DFT results

La<sub>2</sub>Ir<sub>4</sub>InAs<sub>3</sub> (P-4m2), neutral interstitial He atom, supercell size: 30 atoms, reference: pure elements | optPBE-vdW (remark: doubtful: it includes the strain energy of another functional's geometry) | defect formation energy: 2.06 eV